Crystal & Space group & Method & Remark & Energy of mixing from Au2InAlS2Se2 and Ag2InAlS2Se2 in the C2 structure [meV/atom] \\
\hline
monoclinic AgAlAuInS$_{2}$Se$_{2}$ & C2, monoclinic & MACE-MPA-0+D3(BJ) (machine-learned potential) & doubtful: the cell and its end members may not have kept one structure & 7.700 \\